ordered Cd0.75Zn0.25Te0.25Se0.75 [Cm] | PET-OMat-S (machine-learned potential) | transverse sound velocity v_t of the polycrystalline aggregate 1.796 km/s | Θ_D (elastic) 193.5 K
Hg3Mg2Te7Zn2 [P1], Ga dopant on a Zn site (site 1 of 2), 1 in 4 | r2SCAN meta-GGA | length of lattice vector a 4.564 Å | cell parameter along the b axis 10.15 Å | cell parameter along the c axis 11.13 Å | average distance from the dopant site to its 4 nearest neighbors 2.752 Å | change in cell volume per atom 1.335 %
Al2C [P-3m1], (11-20) face, 7.7 Å film | r2SCAN meta-GGA | average distance from each atom to its closest neighbor 2.008 Å | slab thickness between the outermost nuclei 6.120 Å | closest atom–atom distance 1.958 Å
MoNi3Ru4 [Pmm2], Co dopant on a Ru site (next to 4 Mo, 4 Ni and 4 Ru), 1 in 16 | rev-vdW-DF2 | density of states within about 0.4 eV of the Fermi energy 1.208 states/eV per atom
Sc4AuGa3 [P4/mmm], Li substituting for Au, 1 in 4 | HSE06 hybrid DFT | density of states within about 0.4 eV of the Fermi energy 0.410 states/eV per atom
ordered Si0.75Ge0.25S2 [I-42m] | r2SCAN+D3(BJ) | formation energy -0.69 eV atom⁻¹
AlAu3Ga2 [Pmmn] | DFT (PBEsol) | formation energy -0.28 eV atom⁻¹
InSiTe3 [C2/m] | MACE-MPA-0+D3(BJ) (machine-learned potential) | formation energy -0.20 eV atom⁻¹
B4Co5Hf2 [Fmmm], Au dopant on a Co site (site 1 of 3), 1 in 15 | PET-OMat-S (machine-learned potential) | substitution energy E_sub 2.79 eV
Ag3Mg4Sn [R-3m] | DFT (PBEsol) (remark: without LO-TO splitting) | highest phonon wavenumber at q = 0 (without LO–TO splitting) 237 cm-1
ordered Hf0.75Ti0.25Ir3 [P4/mmm], neutral missing Ir atom (site 4 of 5), 32-atom cell | DFT (PBEsol) | density of states within about 0.4 eV of the Fermi energy 0.792 states/eV per atom
Ni4ZnO5 [Immm], (001) surface, 14.6 Å film | DFT (PBEsol) (remark: not the ground state; doubtful: the cells may be in different spin or electronic states, so their differences needn't come from the stated change) | work function φ 4.59 eV
ordered Sr0.5Ca1.5AuP [Cm] | r2SCAN meta-GGA | atomic volume 28.2 Å^3/atom
Al5CuNi2 [R3m], neutral missing Al atom (site 2 of 5), 32-atom cell, from the pure elements | r2SCAN meta-GGA | defect formation energy 0.88 eV
Al5Co6Ta [Cmmm], (0 1 0) face, 18.3 Å film | DFT (PBEsol) | density of states within about 0.2 eV of the Fermi energy 0.663 states/eV per atom | largest local spin magnetic moment μ_spin 0.000 Bohr magnetons
HgTe [F-43m], Ge substituting for Te, 1 in 27 | B1WC | largest local spin magnetic moment μ_spin 0.163 Bohr magnetons